Ni2CoFe5 (P2/m), far pair by TM → density of states within about 0.4 eV of the Fermi level 0.818 states/eV per atom, spin polarisation near the Fermi level -54.83 %, net spin moment of the cell 32.85 μB, largest spin moment on one atom 2.668 μB